Computed values

Calculations on the β-GaAlO3 (100) surface (slab: large) with DFT (r2SCAN) yield an E_ads(F) with this run's functional of 2.47 eV.